Calculated properties

PBE predicts that a neutral germanium self-interstitial (Ge_i) in 4H-Ge (simulation box of 32 atoms) (remark: doubtful: the moment doesn't fit the electron count, so bands are partly filled on this k-mesh) has a total magnetic moment per cell of 0.662 Bohr magnetons and a maximum atom-resolved spin moment of 0.053 Bohr magnetons.

PBEsol predicts that an indium-on-magnesium substitution (In_Mg) (site 3 of 4) in Ca2Mg4AsBi3 (#156) (In doping level: 8.33%) (remark: doubtful) has a total magnetic moment per cell of 0.334 Bohr magnetons and a maximum atom-resolved spin moment of 0.052 Bohr magnetons.

HSE06 predicts that an antimony-on-selenium substitution (Sb_Se) (site 2 of 3) in Mo2SSe3 (#156) (1 out of 12) (remark: doubtful: the k-mesh, or the interpolation on it, may be too coarse) has a total magnetic moment per cell of 0.500 Bohr magnetons and a maximum atom-resolved spin moment of 0.080 Bohr magnetons.

LDA predicts that Au substituting for Sn (3-fold site) in Sn2SiS4 (P21/c) (1 in 8) has a total magnetic moment per cell of 0.969 Bohr magnetons and a maximum atom-resolved spin moment of 0.226 Bohr magnetons.

optB88-vdW gives a tellurium-on-bromine substitution (Te_Br) (site 2 of 4) in HfZrBr8 (#3) (1 out of 32) a total magnetic moment per cell of 1 Bohr magnetons and a maximum atom-resolved spin moment of 0.789 Bohr magnetons.

PBEsol+D3 predicts that a neutral rubidium vacancy (V_Rb) in Rb2CaZnF6 (#123) (simulation box of 30 atoms) has a total magnetic moment per cell of 1 Bohr magnetons and a maximum atom-resolved spin moment of 0.088 Bohr magnetons.

r2SCAN gives a gallium-on-mercury substitution (Ga_Hg) in KHgAs (#194) (1 out of 8) (remark: doubtful: the moment doesn't fit the electron count, so bands are partly filled on this k-mesh) a total magnetic moment per cell of 0.556 Bohr magnetons and a maximum atom-resolved spin moment of 0.050 Bohr magnetons.

r2SCAN+rVV10 gives Si substituting for Sb in K2Sb2Al2O7 (P-3m1) (1 in 4) a total magnetic moment per cell of 1 Bohr magnetons and a maximum atom-resolved spin moment of 0.085 Bohr magnetons.

PBE predicts that neutral antisite selenium on the gallium sublattice (Se_Ga) in a sheet of GaSe (simulation box of 64 atoms) has a total magnetic moment per cell of 1 Bohr magnetons and a maximum atom-resolved spin moment of 0.241 Bohr magnetons.

PBEsol gives a vanadium-on-cadmium substitution in zinc blende CdTe (1 out of 16) (remark: doubtful: the moment doesn't fit the electron count, so bands are partly filled on this k-mesh) a total magnetic moment per cell of 2.751 Bohr magnetons and a maximum atom-resolved spin moment of 2.349 Bohr magnetons.

BLYP gives a neutral sodium vacancy (V_Na) (site 2 of 2) in Na3ZrF8 (#63) (simulation box of 24 atoms) (remark: doubtful) a total magnetic moment per cell of 0.333 Bohr magnetons and a maximum atom-resolved spin moment of 0.131 Bohr magnetons.

r2SCAN gives a carbon-on-nitrogen substitution (C_N) (site 4 of 6) in InAl5N6 (#156) (1 out of 24) (remark: doubtful: the moment doesn't fit the electron count, so bands are partly filled on this k-mesh) a total magnetic moment per cell of 0.742 Bohr magnetons and a maximum atom-resolved spin moment of 0.241 Bohr magnetons.

LAK predicts that Ti substituting for In in In2Al3N5 (R-3m) (1 in 8) has a total magnetic moment per cell of 1.001 Bohr magnetons and a maximum atom-resolved spin moment of 0.891 Bohr magnetons.

PBEsol predicts that a neutral aluminum vacancy (V_Al) (6-fold site) in GaAlO3 (#160) (simulation box of 40 atoms) has a total magnetic moment per cell of 2.997 Bohr magnetons and a maximum atom-resolved spin moment of 0.376 Bohr magnetons.

PBEsol predicts that a neutral phosphorus vacancy (V_P) in wurtzite BP (simulation box of 48 atoms) has a total magnetic moment per cell of 0.999 Bohr magnetons and a maximum atom-resolved spin moment of 0.249 Bohr magnetons.

HSE06 gives a manganese-on-silver substitution (Mn_Ag) in KAg2SbS4 (#121) (1 out of 8) (remark: doubtful) a total magnetic moment per cell of 6 Bohr magnetons.

LDA predicts that a bismuth-on-tellurium substitution (Bi_Te) (site 3 of 3) in Mo2STe3 (#44) (Bi doping level: 16.7%) (remark: doubtful) has a total magnetic moment per cell of 0.000 Bohr magnetons and a maximum atom-resolved spin moment of 0.000 Bohr magnetons.

PBE+D3 gives a neutral antimony vacancy (V_Sb) (site 3 of 3) in BiSbTe2 (#156) (simulation box of 36 atoms) (remark: doubtful: the moment doesn't fit the electron count, so bands are partly filled on this k-mesh) a total magnetic moment per cell of 1.205 Bohr magnetons and a maximum atom-resolved spin moment of 0.195 Bohr magnetons.

r2SCAN+rVV10 predicts that a copper-on-zinc substitution (Cu_Zn) (site 2 of 6) in MgZn3O4 (#6) (1 out of 12) has a total magnetic moment per cell of 1 Bohr magnetons and a maximum atom-resolved spin moment of 0.652 Bohr magnetons.

PBEsol predicts that an arsenic-on-selenium substitution (As_Se) (site 2 of 2) in Cd3S2Se (#156) (1 out of 6) (remark: doubtful: the moment doesn't fit the electron count, so bands are partly filled on this k-mesh) has a total magnetic moment per cell of 0.556 Bohr magnetons and a maximum atom-resolved spin moment of 0.132 Bohr magnetons.

r2SCAN gives neutral copper at an interstitial site (Cu_i) in hexagonal CsMgCl3 (#194) (simulation box of 30 atoms) a total magnetic moment per cell of 0.999 Bohr magnetons and a maximum atom-resolved spin moment of 0.281 Bohr magnetons.

r2SCAN+rVV10 gives a molybdenum-on-niobium substitution (Mo_Nb) in KLi4NbO5 (#2) (1 out of 4) a total magnetic moment per cell of 1 Bohr magnetons and a maximum atom-resolved spin moment of 0.433 Bohr magnetons.

RPBE predicts that a neutral zinc vacancy (V_Zn) in Mg3ZnO4 (#221) (simulation box of 32 atoms) (remark: doubtful) has a total magnetic moment per cell of 1.941 Bohr magnetons.

PBE+D3(BJ) predicts that a boron-on-silicon substitution (B_Si) in SnGe3Si2N8 (#44) (1 out of 4) has a total magnetic moment per cell of 1 Bohr magnetons and a maximum atom-resolved spin moment of 0.400 Bohr magnetons.

PBEsol predicts that a neutral nitrogen vacancy (V_N) (site 2 of 2) in phenacite-type Ge3N4 (simulation box of 28 atoms) (remark: doubtful: the moment doesn't fit the electron count, so bands are partly filled on this k-mesh) has a total magnetic moment per cell of 0.507 Bohr magnetons and a maximum atom-resolved spin moment of 0.024 Bohr magnetons.

AM05 predicts that a tantalum-on-zirconium substitution (Ta_Zr) in Pb2ZrTiO6 (#25) (1 out of 4) (remark: doubtful) has a total magnetic moment per cell of 0.082 Bohr magnetons and a maximum atom-resolved spin moment of 0.018 Bohr magnetons.

r2SCAN predicts that a neutral fluorine vacancy (V_F) in Cs2SiF6 (#225) (simulation box of 36 atoms) has a total magnetic moment per cell of 0.999 Bohr magnetons and a maximum atom-resolved spin moment of 0.207 Bohr magnetons.

r2SCAN predicts that a neutral H vacancy in Sc2H3P3O9 (P63/m) (34-atom cell) has a total magnetic moment per cell of 1 Bohr magnetons and a maximum atom-resolved spin moment of 0.102 Bohr magnetons.

r2SCAN predicts that a neutral silicon vacancy (V_Si) (next to 3 Ge and 1 Si) in GeSi3 (#160) (simulation box of 28 atoms) (remark: doubtful) has a total magnetic moment per cell of 0.222 Bohr magnetons and a maximum atom-resolved spin moment of 0.105 Bohr magnetons.

PW91 gives a scandium-on-titanium substitution (Sc_Ti) (site 2 of 3) in Ti4Pt4Ge3Si (#38) (1 out of 8) (remark: doubtful) a total magnetic moment per cell of 0.276 Bohr magnetons and a maximum atom-resolved spin moment of 0.038 Bohr magnetons.

r2SCAN predicts that an aluminum-on-tin substitution (Al_Sn) in ilmenite MgSnO3 (Al doping level: 25%) has a total magnetic moment per cell of 1 Bohr magnetons and a maximum atom-resolved spin moment of 0.172 Bohr magnetons.

optB88-vdW predicts that a boron-on-carbon substitution (B_C) in CoCO3 (#167) (B doping level: 12.5%) (remark: not the ground state) has a total magnetic moment per cell of 24.96 Bohr magnetons and a maximum atom-resolved spin moment of 2.665 Bohr magnetons.